Simulation summary

r2SCAN+rVV10 run on ordered InSb0.75P0.25 (Pmm2) finished: electronic DOS at the Fermi energy = 0.001 per eV per atom
r2SCAN run on Ta3Nb3Pd2 (C2/m) finished: electronic DOS at the Fermi energy = 0.86 per eV per atom
r2SCAN run on MoFe2 intermetallic (Fd-3m) finished: electronic DOS at the Fermi energy = 1.00 per eV per atom
r2SCAN run on Dy4Ni13C4 (dysprosium nickel carbide) (Cmmm) finished: electronic DOS at the Fermi energy = 0.47 per eV per atom
r2SCAN run on In3Ga (Cmcm) finished: electronic DOS at the Fermi energy = 0.44 per eV per atom
r2SCAN run on Zr6PdAl (I4/mmm) finished: electronic DOS at the Fermi energy = 0.88 per eV per atom
r2SCAN run on Np2MnIr3 (R-3m) finished: electronic DOS at the Fermi energy = 0.95 per eV per atom
r2SCAN run on Sr3AgSi2 (Pnma) finished: electronic DOS at the Fermi energy = 0.69 per eV per atom
r2SCAN run on CaNi5Si2 (Immm) finished: electronic DOS at the Fermi energy = 0.51 per eV per atom
r2SCAN run on Sr2Rh5Zn12 intermetallic (R-3m) finished: electronic DOS at the Fermi energy = 0.67 per eV per atom
r2SCAN+U+rVV10 run on F2MnTe (R-3m) finished: electronic DOS at the Fermi energy = 0.30 per eV per atom
r2SCAN run on Y3Mg2Zr2 intermetallic (Cmmm) finished: electronic DOS at the Fermi energy = 0.72 per eV per atom
r2SCAN run on NbRhP (niobium rhodium phosphide) (Pnma) finished: electronic DOS at the Fermi energy = 0.59 per eV per atom
r2SCAN run on Sr2Cu3AuGa4 intermetallic (P-4m2) finished: electronic DOS at the Fermi energy = 0.43 per eV per atom
r2SCAN run on Nb3Mo2Rh (P4/mmm) finished: electronic DOS at the Fermi energy = 0.56 per eV per atom
r2SCAN+rVV10 run on Rb3InPu3S8 (R-3m) finished: electronic DOS at the Fermi energy = 0.55 per eV per atom